DFT results

- cesium tetrabromozincate in Pnma, #62: r2SCAN, of the electrons alone, at long wavelengths birefringence 0.014, refractive index 1.703
- InKTe2 in I4/mcm, #140: r2SCAN, of the electrons alone, at long wavelengths birefringence 0.459, refractive index 2.620
- yttrium oxyfluoride in P-3m1, #164: r2SCAN, of the electrons alone, at long wavelengths birefringence 0.120, refractive index 1.756 [lab value: YOF (orthorhombic): refractive index 1.76 (at 589 nm)]
- sinhalite (AlMgBO4): HSE06, of the electrons alone, at long wavelengths birefringence 0.037, refractive index 1.668 [lab value: size of the birefringence 0.038 (sinhalite, at 589 nm), refractive index 1.68 (sinhalite, at 589 nm, mean index)]
- rhombohedral antimony triiodide: r2SCAN, of the electrons alone birefringence 0.358, refractive index 2.605 [lab value: size of the birefringence 0.46 (single crystal, at 700 nm, 295 K, uniaxial negative), refractive index 2.78 (at 589 nm, 298 K)]
- LaMgO4B in Pnma, #62: HSE06, of the electrons alone, at long wavelengths birefringence 0.044, refractive index 1.823
- La2CdS4 in I-42d: r2SCAN, of the electrons alone, at long wavelengths birefringence 0.070, refractive index 2.720
- IrSi3As3 in Cm, #8: r2SCAN, of the electrons alone birefringence 0.282, refractive index 3.890
- bismuth tellurochloride in Pnma, #62: r2SCAN, of the electrons alone, at long wavelengths birefringence 0.532, refractive index 3.131
- silver tricyanomethanide in Ima2, #46: r2SCAN, of the electrons alone birefringence 0.339, refractive index 1.827
- Rb2SbCl5 in I4mm, #107: r2SCAN, of the electrons alone, at long wavelengths birefringence 0.138, refractive index 1.709
- P2Te4O13 in P2_1/c, #14: r2SCAN, of the electrons alone, at long wavelengths birefringence 0.040, refractive index 2.013
- VHgO3 in C2/m, #12: r2SCAN, of the electrons alone, at long wavelengths birefringence 0.371, refractive index 2.366
- NBBF in Cc, #9: r2SCAN, of the electrons alone, at long wavelengths birefringence 0.085, refractive index 1.371
- Na3SCl in R3c, #161: r2SCAN, of the electrons alone, at long wavelengths birefringence 0.007, refractive index 1.656
- demicheleite-(Br) (bismuth sulfobromide): r2SCAN, of the electrons alone birefringence 0.476, refractive index 2.741